DFT results

formula  symmetry  system  functional  remark  result
lithium aluminum disulfide (11-20) surface  R3m  5.6 Å thick  SevenNet-0 (machine-learned potential)  -  surface energy per unit area 0.39 J/m^2
orthorhombic platinum silicide  Pnma  indium replacing silicon (InSi), x_In = 12.5%  GGA-PBEsol  -  density of electronic states g(E) within roughly 0.4 eV on either side of the Fermi level 0.223 states/eV per atom
Cd2HfZrO6  R3  -  r²SCAN  doubtful: it includes the strain energy of another functional's geometry  mixing enthalpy with respect to R3c CdZrO3 and R3c CdHfO3 0.508 meV per atom
Ni20B6Sn3  Fm-3m  neutral Ni vacancy (14-fold site), 29-atom cell  DFT-LDA  -  largest local spin magnetic moment μ_spin 0.000 μ_B